Benchmark for La3Si2 (P4/mbm)

Density
- lab: 5.633 g/cm³ (X-ray)
- calculated, DFT (PBEsol): 5.869 g/cm³
- calculated, DFT (PBE): 5.62 g/cm³
- calculated, r²SCAN+rVV10: 5.63 g/cm³
- calculated, r2SCAN meta-GGA: 5.55 g/cm³
- calculated, DFT-LDA: 6.006 g/cm³

Lattice constant a
- lab: 7.87 Å
- calculated, DFT (PBEsol): 7.829 Å
- calculated, vdW-DF2: 8.105 Å
- calculated, PBE+D3: 7.834 Å
- calculated, r²SCAN+D4: 7.93 Å
- calculated, revPBE+D3: 7.802 Å
- calculated, DFT (PBE): 7.93 Å
- calculated, optB88-vdW: 7.922 Å
- calculated, r2SCAN meta-GGA: 7.937 Å
- calculated, HSEsol: 7.878 Å
- calculated, revTPSS: 7.892 Å
- calculated, PBE0: 7.931 Å
- calculated, BLYP: 8.069 Å
- calculated, HSE06 hybrid DFT: 7.931 Å
- calculated, r²SCAN+D3: 7.908 Å

Lattice constant c
- lab: 4.5 Å
- calculated, r2SCAN meta-GGA: 4.474 Å
- calculated, optB86b-vdW: 4.403 Å
- calculated, r²SCANh: 4.478 Å
- calculated, PBE0: 4.489 Å
- calculated, HSE06 hybrid DFT: 4.464 Å
- calculated, vdW-DF3-opt2: 4.396 Å
- calculated, vdW-DF-cx: 4.374 Å
- calculated, DFT (PBE): 4.443 Å
- calculated, BEEF-vdW: 4.451 Å
- calculated, r²SCAN+D4: 4.452 Å
- calculated, DFT (PBEsol): 4.366 Å
- calculated, rVV10: 4.474 Å
- calculated, B3LYP: 4.562 Å
- calculated, DFT-LDA: 4.325 Å